Computed values

| Compound | Symmetry | System | Method | Cell volume per atom [Å^3/atom] |
|---|---|---|---|---|
| MgZnSi2O6 | Cm | - | MACE-MPA-0 (machine-learned potential) | 10.9 |
| Sr2TiPbO6 | Fm-3m | - | SevenNet-l3i5 (machine-learned potential) | 13.9 |
| ordered Ge$_{0.5}$Sn$_{0.5}$O$_{2}$ | Cmmm | - | DFT-PBEsol | 10.8 |
| W2ZrS6 | P3m1 | -0.5% biaxial strain in the (0001) plane | GFN1-xTB (tight binding) | 18.1 |
| Y2TaPO8 | Cm | - | SevenNet-l3i5 (machine-learned potential) | 11.9 |
| ordered In$_{0.25}$Ga$_{0.25}$Al$_{0.5}$N | P$\bar{4}$2m | +2% [100] uniaxial strain | DFT-PBE | 12.2 |
| Cu1 Ga1 N2 Rb1 | P$\bar{4}$m2 | +2% [001] uniaxial strain | PET-OMat-S (machine-learned potential) | 18.0 |
| MgSe$_{2}$O$_{5}$ (magnesium diselenite) | C2/c | - | PET-OMat-S+D3(BJ) (machine-learned potential) | 13.4 |